Calculated properties

- amorphous Ge34Sb9Se43Si14: a learned potential density (d) 4.312 g/cc, atomic number density 35.309 atoms/nm³, average coordination number 3.089
- amorphous Si0.73Y0.11Al0.1Mg0.06OxNy (N/(N+O) = 0.2): r²SCAN+rVV10 (remark: a learned potential made the glass; this method failed its lab check; its conductivities tend to be low) Allen-Feldman thermal conductivity at 600 K 1.20 W m-1 K-1
- amorphous ZrO2/Ta2O5/La2O3-doped HfO2 (11.1 mol% ZrO2, 6.7 mol% Ta2O5 and 4.4 mol% La2O3): r²SCAN+rVV10 (remark: a learned potential made the glass) electronic dielectric constant 4.45, static dielectric constant ε0 21.1
- amorphous Si68Ca25Zr7 oxynitride with 5% N: r²SCAN+rVV10 (remark: a learned potential made the glass) electronic dielectric constant 2.64, static dielectric constant ε0 7.64